First-principles data

Task: estimate the PBEsol result for P on the C site in titanium tantalum carbide (Ti₃TaC) (C2/m, no. 12) (1 of 6 replaced).
Answer: D(E) averaged from about 0.4 eV below to about 0.4 eV above EF 1.056 states/eV per atom

Task: estimate the PBEsol+D3 result for a neutral In vacancy defect in mercury indium aluminum chloride (Hg₂InAlCl₄) (Cm, no. 8) (calculated in a cell of 32 atoms).
Answer: calculated widest gap in the density of states around EF 1.110 eV and calculated E_gap (HOMO-LUMO) 0.000 eV

Q: What does HSE06 give for the (100) face of Pt-Cu-In compound Pt₂CuIn (I4/mmm, no. 139) (4.0 Å thick film)?
A: The calculated E_gap is 0.00 eV.

Task: estimate the HSE06 result for a neutral P-on-In antisite in InGa2P3 (P2) (24-atom cell).
Answer: calculated widest gap in the density of states around EF 0.418 eV and calculated E_gap (HOMO-LUMO) 0.000 eV